Simulation summary

With r2SCAN+rVV10, we obtain for MoOCl4 adsorbed on a full inhibitor layer of butanethiol (bound by BuSH → C4H9* + S* + ½ H2; 2.7 per nm²), less one molecule per cell, on bare W(110) (1.48 nm² cell) a shortest distance from the molecule's O to the surface's W of 2.07 Å, a shortest distance from the molecule's Mo to the surface's W of 2.57 Å, a height of the precursor's Mo above the undisturbed layer's top heavy atom of -2.4 Å and a net Bader charge of the adsorbed molecule of -2.41 e.